First-principles data

r²SCAN+U run on Cs3FeCl5 (Cmcm, orthorhombic) finished: net magnetic moment μ = 0.00 μB per atom
r²SCAN+U run on BaNi2Ge2O8 (P-1, triclinic) finished: net magnetic moment μ = 0.00 μB per atom
GGA-PBE run on Rb2Li3InTe4 (C222) finished: net magnetic moment μ = 0.00 μB per atom
r²SCAN+rVV10 run on LaZnNS (R3m, rhombohedral) finished: net magnetic moment μ = 0.00 μB per atom